Calculated properties

HSE06-D3(BJ)//r²SCAN+rVV10 predicts that the reaction Hf(C2H5)3* + Cl* → Hf vacancy + HfCl(C2H5)3(g) at a top Hf atom (originally bonded to 4 O and 3 Cl) on chlorinated monoclinic HfO2(-111), with 9.2 Cl per nm² (1.31 nm² cell) (remark: not checked against measurements; includes the strain of a crowded layer; may include a rearrangement of the surface) has a ΔE_des of the etch product of 1.80 eV.

RPBE//r²SCAN+rVV10 predicts that the reaction La(hfac)* + 2 F* → La vacancy + LaF2(hfac)(g) at a top La atom (originally bonded to 9 F) on LaF3(0001) (1.33 nm² cell) (remark: not checked against measurements) has a ΔE_des of the etch product of 2.11 eV.

HSE06-D3(BJ)//r²SCAN+rVV10 predicts that the reaction Al(NMe2)2* + F* → AlF(NMe2)2(g) at the added Al atom (originally bonded to 5 F) on AlF3/α-AlF3(01-12) with one AlF3 unit added (simulation cell with a 1.92 nm² cross-section parallel to the surface) (remark: not checked against measurements) has a ΔE_des of the etch product of 3.98 eV.

r²SCAN+rVV10 gives the reaction Zr(NH3)2* + 4 F* → Zr vacancy + ZrF4(NH3)2(g) at a top Zr atom (originally bonded to 6 F) on β-ZrF4(100) (1.54 nm² cell) (remark: not checked against measurements) a ΔE_des of the etch product of 4.32 eV.

rev-vdW-DF2//r²SCAN+rVV10 gives the reaction Al(CO)2* + 3 F* → Al vacancy + AlF3(CO)2(g) at a top Al atom (originally bonded to 3 F and 3 O) on α-Al2O3(0001) slab with a fluorinated surface holding 10.2 F per nm² (rebuilt surface structure, A_cell = 1.37 nm²) (remark: not checked against measurements; a state may be metastable; the starting site has a lower form; the surface has many rebuilt forms, and lower ones may exist) a ΔE_des of the etch product of 3.83 eV.

ωB97M-V//r²SCAN+rVV10 predicts that the reaction Zn(hfac)* + F* → Zn vacancy + ZnF(hfac)(g) at a top Zn atom (originally bonded to 4 F and 1 O) on fluorinated wurtzite ZnO(10-10), with 11.9 F per nm² (1.34 nm² cell) (remark: not checked against measurements; the surface is metastable, as it has a lower form) has a ΔE_des of the etch product of 2.51 eV.

ωB97M-V//r²SCAN+rVV10 gives the reaction MgI* + Cl* → Mg vacancy + MgClI(g) at a top Mg atom (originally bonded to 5 Cl) on MgCl2(10-14) (1.56 nm² cell) (remark: not checked against measurements) a ΔE_des of the etch product of 3.24 eV.

rev-vdW-DF2//r²SCAN+rVV10 gives the reaction InCl3(py)* + 3 H* (on O) → In vacancy holding 3 H + InCl3(py)(g) (py = pyridine) at a top In atom (originally bonded to 5 O) on bare bixbyite In2O3(111) (1.78 nm² cell) (remark: not checked against measurements; a state may be metastable; the last uptake includes an O atom's return to its site) a ΔE_des of the etch product of 2.21 eV.